Computed values

According to r2SCAN+rVV10, trigonal Sb6Te13 [No. 164] has a formation energy from the elements of -0.07 eV atom⁻¹.